First-principles data

Within HISS, interstitial carbon near the interface of nitridated SiO2 on 4H-polytype SiC(11-20) (0.9 Å from interface 2 on the amorphous SiO2 side, 1 N neighbours at q = +2, 1 H, 1 O and 2 Si neighbours at q = -2) (remark: one site in one model; the same calculation in HSE06 missed its lab check) is found to have a transition level above valence band of 4H-SiC (+2/+1) of 0.39 eV and a transition level above valence band of 4H-SiC (+1/0) of 0.30 eV.